Formula, Space group, Functional, Result
monoclinic F7 Ta1 Tl2, C2/c, r2SCAN, average net Bader charge per Tl atom 0.92 e; average net Bader charge per Ta atom 3.28 e; average net Bader charge per F atom -0.73 e
tetragonal Al1 Ru2 W1, P4/mmm, r2SCAN, interband contribution to ε2 at 3 eV 22; interband contribution to ε2 at 5 eV 14